DFT results

DFT (PBEsol) gives orthorhombic NbSbO5 (Cmc21) a mean distance from Nb to its 6 nearest neighbours of 2.002 Å. DFT (r2SCAN) predicts that K3B2TaNb2O12 (Amm2) has a mean distance from Nb to its 6 nearest neighbours of 1.979 Å. DFT (r2SCAN) gives monoclinic TaNbN2 (Pc) a mean distance from Nb to its 6 nearest neighbours of 2.234 Å and a mean distance from Ta to its 6 nearest neighbours of 2.231 Å. DFT (PBEsol) gives orthorhombic HfNbZr2Ti2N6 (Amm2) a mean distance from Nb to its 6 nearest neighbours of 2.215 Å.